{"compound": "CrPt2Al", "space_group": "P4/mmm", "system": "neutral Al vacancy, 32-atom cell, from the pure elements", "method": "PET-OMat-S (machine-learned potential)", "E_form [eV]": 2.54}
{"compound": "CdNa2Se4Si", "space_group": "I-42m", "system": "Se_i^{0} defect, pure-element reservoirs, 32-atom supercell", "method": "PET-OMAD-S (machine-learned potential)", "E_form [eV]": 1.36}
{"compound": "GeHf2O8Ti", "space_group": "P2", "system": "Va_Hf^{0} defect (site 2 of 2), pure-element reservoirs, 36-atom supercell", "method": "HSE06 hybrid DFT", "remark": "doubtful: two programs disagree under PBEsol", "E_form [eV]": 16.44}
{"compound": "P3SeY4", "space_group": "I4/mmm", "system": "Va_P^{0} defect (site 1 of 2), pure-element reservoirs, 32-atom supercell", "method": "PET-OMAD-S (machine-learned potential)", "E_form [eV]": 3.94}
{"compound": "ordered TaSnS3.5Se0.5", "space_group": "P3m1", "system": "Ta_Sn^{0} defect (site 2 of 2), pure-element reservoirs, 48-atom supercell", "method": "optB88-vdW", "remark": "doubtful: it includes the strain energy of another functional's geometry", "E_form [eV]": -2.02}
{"compound": "BFe6Ga2", "space_group": "P31m", "system": "Fe_Ga^{0} defect, pure-element reservoirs, 27-atom supercell", "method": "r2SCAN meta-GGA", "E_form [eV]": 0.91}
{"compound": "ZrCr6Ge6", "space_group": "P6/mmm", "system": "neutral C interstitial, 39-atom cell, from the pure elements", "method": "OFR2", "remark": "doubtful: it includes the strain energy of another functional's geometry", "E_form [eV]": 2.37}
{"compound": "Ba3Cu3Si2", "space_group": "R-3m", "system": "Va_Si^{0} defect, pure-element reservoirs, 32-atom supercell", "method": "vdW-DF-cx", "remark": "doubtful: it includes the strain energy of another functional's geometry", "E_form [eV]": 2.58}
{"compound": "InNiRhZr", "space_group": "F-43m", "system": "Va_Zr^{0} defect, pure-element reservoirs, 32-atom supercell", "method": "DFT-LDA", "remark": "doubtful: it includes the strain energy of another functional's geometry", "E_form [eV]": 4.02}
{"compound": "ordered Sn0.0625Si0.4375Ge0.5", "space_group": "P-42m", "system": "Va_Si^{0} defect (site 4 of 4), pure-element reservoirs, 32-atom supercell", "method": "LAK", "remark": "doubtful: it includes the strain energy of another functional's geometry", "E_form [eV]": 2.88}
{"compound": "ZrRuAl", "space_group": "P31m", "system": "neutral Zr-on-Al antisite, 27-atom cell, from the pure elements", "method": "BEEF-vdW", "remark": "doubtful: it includes the strain energy of another functional's geometry", "E_form [eV]": 1.15}
{"compound": "Au3Cu7", "space_group": "P-1", "system": "neutral Cu-on-Au antisite (next to 2 Au and 10 Cu), 30-atom cell, Cu-rich", "method": "vdW-DF-cx", "remark": "doubtful: it includes the strain energy of another functional's geometry", "E_form [eV]": 0.12}
{"compound": "Ga5InSr5", "space_group": "P-6m2", "system": "Ga_i^{0} defect, pure-element reservoirs, 33-atom supercell", "method": "HSE06 hybrid DFT", "remark": "doubtful: it includes the strain energy of another functional's geometry", "E_form [eV]": 1.16}
{"compound": "Fe2NbV", "space_group": "P4/mmm", "system": "Va_Nb^{0} defect, pure-element reservoirs, 32-atom supercell", "method": "SCAN+rVV10", "remark": "doubtful: it includes the strain energy of another functional's geometry", "E_form [eV]": 3.44}
{"compound": "AlGa4InSb6", "space_group": "Pm", "system": "In_Ga^{0} defect (site 1 of 4), pure-element reservoirs, 24-atom supercell", "method": "SevenNet-0 (machine-learned potential)", "E_form [eV]": 0.10}
{"compound": "ordered Hf2.5Ti0.5CN2", "space_group": "P-3m1", "system": "Va_Hf^{0} defect (site 2 of 3), pure-element reservoirs, 36-atom supercell", "method": "r2SCAN meta-GGA", "E_form [eV]": 2.00}
{"compound": "Al2O8SnW", "space_group": "Cm", "system": "Al_i^{0} defect, pure-element reservoirs, 36-atom supercell", "method": "DFT-LDA", "remark": "doubtful: it includes the strain energy of another functional's geometry", "E_form [eV]": -3.65}
{"compound": "RhPO5", "space_group": "C2/c", "system": "neutral P interstitial, 28-atom cell, from the pure elements", "method": "vdW-DF-cx", "remark": "doubtful: it includes the strain energy of another functional's geometry", "E_form [eV]": -2.56}
{"compound": "Ta3Pd", "space_group": "Pm-3n", "system": "neutral Pd-on-Ta antisite, 32-atom cell, Pd-rich", "method": "MACE-MPA-0 (machine-learned potential)", "E_form [eV]": -0.39}
{"compound": "CaAu2GaAl", "space_group": "P4/nmm", "system": "neutral Au vacancy (4-fold site), 30-atom cell, from the pure elements", "method": "HSE06 hybrid DFT", "remark": "doubtful: it includes the strain energy of another functional's geometry", "E_form [eV]": 1.09}
{"compound": "As6MoTaW2", "space_group": "Cm", "system": "Va_W^{0} defect (6-fold site), pure-element reservoirs, 30-atom supercell", "method": "r2SCAN meta-GGA", "E_form [eV]": 1.90}
{"compound": "Ag3Au4Bi", "space_group": "Pmma", "system": "Au_Ag^{0} defect (site 3 of 3), pure-element reservoirs, 32-atom supercell", "method": "SCAN+rVV10", "remark": "doubtful: it includes the strain energy of another functional's geometry", "E_form [eV]": -0.08}
{"compound": "BiZr", "space_group": "P213", "system": "Zr_i^{0} defect, Zr-rich limit, 32-atom supercell", "method": "r2SCAN meta-GGA", "E_form [eV]": 4.33}
{"compound": "CoMgRuSi", "space_group": "F-43m", "system": "Ru_Co^{0} defect, pure-element reservoirs, 32-atom supercell", "method": "PET-OMat-S (machine-learned potential)", "E_form [eV]": 0.09}
{"compound": "CrCuO2", "space_group": "C2/m", "system": "H_i^{0} defect, pure-element reservoirs, 32-atom supercell", "method": "r2SCAN-L", "remark": "doubtful: it includes the strain energy of another functional's geometry", "E_form [eV]": 0.89}
{"compound": "B2Co3Sr", "space_group": "P6/mmm", "system": "Va_B^{0} defect, pure-element reservoirs, 36-atom supercell", "method": "MACE-MPA-0 (machine-learned potential)", "E_form [eV]": 1.81}
{"compound": "Fe3Mn2Ni3", "space_group": "P4mm", "system": "Va_Ni^{0} defect (next to 4 Fe, 4 Mn and 4 Ni), pure-element reservoirs, 32-atom supercell", "method": "GGA-PBEsol", "remark": "doubtful", "E_form [eV]": 2.13}
{"compound": "Cu2Pt2Y", "space_group": "I4/mmm", "system": "Pt_Cu^{0} defect, pure-element reservoirs, 25-atom supercell", "method": "r2SCAN meta-GGA", "E_form [eV]": -0.24}
{"compound": "ordered MoS0.5SeTe0.5", "space_group": "P3m1", "system": "Va_Te^{0} defect, pure-element reservoirs, 24-atom supercell", "method": "DFT-LDA", "remark": "doubtful: it includes the strain energy of another functional's geometry", "E_form [eV]": 2.24}
{"compound": "CoMnNiPd", "space_group": "P42/mmc", "system": "Va_Mn^{0} defect, pure-element reservoirs, 32-atom supercell", "method": "GGA-PBEsol", "E_form [eV]": 2.03}
{"compound": "Ca2RhNiGe2", "space_group": "P-4m2", "system": "neutral Ca vacancy, 24-atom cell, from the pure elements", "method": "GGA-PBEsol", "E_form [eV]": 2.24}
{"compound": "ordered Sn0.25Si0.25Ge0.5", "space_group": "Pmm2", "system": "Sn_Si^{0} defect (site 3 of 3), pure-element reservoirs, 32-atom supercell", "method": "r2SCAN meta-GGA", "E_form [eV]": -0.11}